crystal  theory  remark  result
amorphous Ti-doped HfO$_{2}$ (12 cation % Ti)  r2SCAN+rVV10  a learned potential made the glass  gravimetric density 8.941 g/cm3; Young's modulus (Y) 153 GPa; avg. CN of cations 6.37; mean bond length ⟨d⟩ 2.092 Å; E$_{form}$ -3.69 eV per atom
amorphous Co-Al-Ta-Cr alloy (20 at.% Al, 11 at.% Ta and 9 at.% Cr, balance Co)  r²SCAN  a learned potential made the glass  gravimetric density 8.695 g/cm3; CN_avg 12.6; mean bond length ⟨d⟩ 2.616 Å; E$_{form}$ -0.00798 eV per atom